r2SCAN+rVV10 predicts that CsAuO in I4/mmm has a C11 of 51.1 GPa, a C12 of 21.3 GPa, a C13 of 15.7 GPa, a C33 of 59.5 GPa, a C44 of 5.9 GPa and a C66 of 15.8 GPa.
r²SCAN gives Sr₂CaMg in P4mm a distance between the nearest calcium and magnesium atoms of 3.44 Å, a distance between the nearest strontium and magnesium atoms of 3.66 Å and a distance between the nearest strontium and calcium atoms of 3.98 Å.
r²SCAN gives MnFeRh4Ga2 in P4/mmm a volume of 13.5 Å3/atom.
r2SCAN+rVV10 predicts that Ca₂ZnSb in Amm2 has a distance between the nearest zinc and antimony atoms of 2.83 Å and a distance between the nearest calcium and zinc atoms of 3.14 Å.
r²SCAN predicts that Ti₅Ta₅P₆ in Amm2 has a density of states at the Fermi level with spin-orbit coupling of 0.53 per eV per atom and a cohesion energy calculated with SO coupling of 6.06 eV per atom.
r²SCAN gives VFeZn₂ in I4/mmm a CIE L* of 77, a CIELAB a* of -1, a b* coordinate in CIELAB colour space of 2 and a CIE 1976 a,b chroma of 3.
r²SCAN gives Ni₃CoS₄ in P-43m a wavelength of the reflectance dip of 450 nm and a reflectance at the local minimum of the reflection spectrum of 37 %.
r²SCAN predicts that SmZn12 in I4/mmm has a minimum Zn–Zn interatomic distance of 2.54 Å and a distance between the nearest samarium and zinc atoms of 3.13 Å.